Computed values

formula; space group; theory; remark; highest-frequency Γ mode without LO–TO splitting [cm^-1]
HfV2O7; R-3; r²SCAN+U+rVV10; without LO-TO splitting; 1063
RbCuMg3Te4; Pm; HSEsol; without LO-TO splitting; 300
Na2Sn2Br3Cl3; R3; r²SCAN+rVV10; without LO-TO splitting; 220
rock-salt CaTe; -; HSE; without LO-TO splitting; 155